Within HSE06, P on Zn's site in wurtzite ZnO [P63mc] (charge +3) is found to have an on-site IFC of P (softest axis) of 55.2 eV/Å², a P self-force constant in the principal direction of intermediate stiffness of 57.0 eV/Å² and an on-site force constant of P along the stiffest direction of 57.0 eV/Å².